Calculated properties

bare, distorted (100) surface of cubic TaN, surface Ta atom (bonded to 5 N, and to F of the adsorbate; 0.5 Å below the adsorbate-free surface's top heavy atom; one of 3 alike) beside reacted ClF3 (split into Cl (on Ta) and 3 × F (on Ta)), adsorbed at an areal density of 0.65/nm² | PBEsol ΔSCF on r²SCAN+rVV10 geometries (remark: its lab check passed, but had no case like this; the thin slab distorts; the surface is metastable, as it has a lower form; the slab is probably too thin, so it may be 0.4 eV off; other products may be lower) | Ta 4f7/2 binding energy shift relative to the substrate peak: 0.24 eV
clean Ir(111) surface, Ta atom (bonded to 5 Cl, and to 3 Ir of the surface) of intact adsorbed TaCl5, adsorbed at an areal density of 0.98/nm² | PBEsol ΔSCF on r²SCAN+rVV10 geometries (remark: not checked against measurements; less sure for a transition metal in a compound) | ΔBE(Ta 4f7/2) vs. Ta bonded to 5 Cl in gas-phase TaCl5, after adding the work function Φ of the adsorbate-free surface: -3.48 eV
hydroxylated α-Al2O3(0001), with 15.3 bridging OH per nm², Ta atom (bonded to 5 F, and to O of the surface) of intact adsorbed TaF5, coverage 0.73 per nm² | PBEsol ΔSCF on r²SCAN+rVV10 geometries (remark: not checked against measurements; a bond of the surface opens; less sure, as electrons probably drifted into a level that the hole pulls down; less sure for a transition metal in a compound) | Ta 4f7/2 core-level shift with respect to Ta bound to 5 F atoms in gaseous TaF5: -3.34 eV
pristine CoSi2(111) terminated by a complete Si–Co–Si triple layer, Ta atom (in Cl3Ta; bonded to 3 Cl, and to 4 Si and 3 Co of the surface) of reacted TaCl5 (split into Cl3Ta (on Co and Si), Cl (on Si) and Cl (on Co and Si)), adsorbed at an areal density of 0.91/nm² | RPBE ΔSCF on r²SCAN+rVV10 geometries (remark: not checked against measurements; other products may be lower; less sure for a transition metal in a compound) | ΔBE(Ta 4f7/2) vs. Ta bonded to 5 Cl in gas-phase TaCl5, after adding the work function Φ of the adsorbate-free surface: -5.02 eV
amorphous SiO2 with 4.1 OH per nm², Ta atom (in Cl2Ta; bonded to 2 Cl, and to 3 O of the surface) of the adsorbed product of the step O-H* + (O)2TaCl3* → (O)3TaCl2* + HCl (earlier: TaCl5 binds at O-H and loses Cl as HCl, then the grafted group loses Cl as HCl to another O-H), coverage 0.69 per nm² | r²SCAN ΔSCF on r²SCAN+rVV10 geometries (remark: not checked against measurements; one small patch, and a learned potential made the glass; the surface is metastable, as it has a lower form; the product may have lower forms; less sure for a transition metal in a compound) | Ta 4f7/2 core-level shift with respect to Ta bound to 5 Cl atoms in gaseous TaCl5: -0.57 eV | ΔBE_initial(Ta 4f7/2) vs. Ta bonded to 5 Cl in TaCl5(g): -0.17 eV | final-state relaxation contribution to the Ta 4f7/2 chemical shift from tantalum bonded to 5 chlorine atoms in the free TaCl5 molecule: -0.40 eV
amorphous InGaZnO4 with a surface OH density of 6.9 nm⁻², Ta atom (in Cl4Ta; bonded to 4 Cl, and to 2 O of the surface) of reacted TaCl5 (split into Cl4Ta (on In and O) and Cl (on Ga)), adsorbed at an areal density of 0.86/nm² | HSE06 ΔSCF on r²SCAN+rVV10 geometries (remark: not checked against measurements; one small patch, and a learned potential made the glass; the surface is metastable, as it has a lower form; other products may be lower; less sure for a transition metal in a compound) | Ta 4f7/2 core-level shift with respect to Ta bound to 5 Cl atoms in gaseous TaCl5: -2.40 eV
gaseous pentaethoxotantalum (Ta(OEt)5), Ta atom (bonded to 5 O), isolated gas-phase molecule | PBEsol ΔSCF on r²SCAN+rVV10 geometries (remark: its lab check passed, but lacked some of these elements; less sure for a transition metal in a compound) | Ta 4f7/2 core-level shift with respect to Ta bound to 5 Cl atoms in gaseous TaCl5: -2.63 eV
Si(100)-(2×1):H,OH with one of each on every dimer and all OH along the same edge of the row, Ta atom (bonded to 5 N, and to O of the surface) of intact adsorbed Ta(NMe2)5, adsorbed at an areal density of 0.85/nm² | HSE06 ΔSCF on r²SCAN+rVV10 geometries (remark: not checked against measurements; less sure for a transition metal in a compound) | core-level Ta 4f7/2 binding-energy shift (relative to Ta bonded to 5 N in gaseous Ta(NMe2)5): -0.42 eV
bare Mo(110), Ta atom (in Cl4Ta; bonded to 4 Cl, and to 4 Mo of the surface) of the adsorbed product of the step TaCl5 → TaCl4* + Cl*, coverage 0.89 per nm² | PBEsol ΔSCF on r²SCAN+rVV10 geometries (remark: not checked against measurements; the product may have lower forms; less sure for a transition metal in a compound) | ΔBE(Ta 4f7/2) vs. Ta bonded to 5 Cl in gas-phase TaCl5, after adding the work function Φ of the adsorbate-free surface: -5.39 eV
clean C54-TiSi2(001) slab, Ta atom (in Cl4Ta; bonded to 4 Cl, and to 2 Si and 2 Ti of the surface) of reacted TaCl5 (split into Cl4Ta (on Si and Ti) and Cl (on Ti)), adsorbed at an areal density of 0.64/nm² | PBEsol ΔSCF on r²SCAN+rVV10 geometries (remark: not checked against measurements; the thin slab distorts; the surface is metastable, as it has a lower form; other products may be lower; less sure for a transition metal in a compound) | ΔBE(Ta 4f7/2) vs. Ta bonded to 5 Cl in gas-phase TaCl5, after adding the work function Φ of the adsorbate-free surface: -6.05 eV
(2×2)-O/Ru(0001) (0.25 ML, hcp hollow), Ta atom (bonded to 5 Cl, and to O of the surface) of intact adsorbed TaCl5, adsorbed at an areal density of 0.99/nm² | PBEsol ΔSCF on r²SCAN+rVV10 geometries (remark: not checked against measurements; less sure for a transition metal in a compound) | ΔBE(Ta 4f7/2) vs. Ta bonded to 5 Cl in gas-phase TaCl5, after adding the work function Φ of the adsorbate-free surface: -3.56 eV
clean Rh(111) surface, Ta atom (bonded to 5 F, and to Rh of the surface) of intact adsorbed TaF5, adsorbed at an areal density of 1.01/nm² | PBEsol ΔSCF on r²SCAN+rVV10 geometries (remark: not checked against measurements; less sure for a transition metal in a compound) | ΔBE(Ta 4f7/2) vs. Ta bonded to 5 F in gas-phase TaF5, after adding the work function Φ of the adsorbate-free surface: -4.44 eV
gaseous (tert-butylimido)tris(diethylamido)tantalum (Ta(NtBu)(NEt2)3), Ta atom (bonded to 4 N), isolated molecule | HSE06 ΔSCF on r²SCAN+rVV10 geometries (remark: its lab check passed, but lacked some of these elements; less sure for a transition metal in a compound) | Ta 4f7/2 core-level shift with respect to Ta bound to 5 Cl atoms in gaseous TaCl5: -5.12 eV
clean (100) surface of TiN, Ta atom (bonded to 5 N, and to N of the surface) of intact adsorbed Ta(NMe2)5, adsorbed at an areal density of 0.86/nm² | RPBE ΔSCF on r²SCAN+rVV10 geometries (remark: not checked against measurements; less sure for a transition metal in a compound) | core-level Ta 4f7/2 binding-energy shift (relative to Ta bonded to 5 N in gaseous Ta(NMe2)5, after adding the adsorbate-free surface's work function): -2.17 eV
hydroxylated monoclinic HfO2(-111) surface (2.3 terminal OH/nm², 2.3 bridging OH/nm²), Ta atom (in Cl4Ta; bonded to 4 Cl, and to 2 O of the surface) of the adsorbed product of the step O-H* + TaCl5 → O-TaCl4* + HCl, adsorbed at an areal density of 0.76/nm² | r²SCAN ΔSCF on r²SCAN+rVV10 geometries (remark: not checked against measurements; the product may have lower forms; less sure for a transition metal in a compound) | Ta 4f7/2 core-level shift with respect to Ta bound to 5 Cl atoms in gaseous TaCl5: -2.30 eV | ΔBE_initial(Ta 4f7/2) vs. Ta bonded to 5 Cl in TaCl5(g): -1.20 eV | final-state relaxation contribution to the Ta 4f7/2 chemical shift from tantalum bonded to 5 chlorine atoms in the free TaCl5 molecule: -1.10 eV
β-Si3N4(0001) (6.0 NH2/nm², 6.0 NH/nm²), Ta atom (in C8H24N4Ta; bonded to 4 N, and to N of the surface) of the adsorbed product of the step N-H* + Ta(NMe2)5 → N-Ta(NMe2)4* + HNMe2, adsorbed at an areal density of 0.67/nm² | HSE06 ΔSCF on r²SCAN+rVV10 geometries (remark: not checked against measurements; the product may have lower forms; less sure for a transition metal in a compound) | core-level Ta 4f7/2 binding-energy shift (relative to Ta bonded to 5 N in gaseous Ta(NMe2)5): -0.81 eV
bare W(110), Ta atom (in C8H24N4Ta; bonded to 4 N, and to 2 W of the surface) of reacted Ta(NMe2)5 (split into C8H24N4Ta (on W) and C2H6N (on W)), coverage 0.88 per nm² | RPBE ΔSCF on r²SCAN+rVV10 geometries (remark: not checked against measurements; other products may be lower; less sure for a transition metal in a compound) | core-level Ta 4f7/2 binding-energy shift (relative to Ta bonded to 5 N in gaseous Ta(NMe2)5, after adding the adsorbate-free surface's work function): -1.05 eV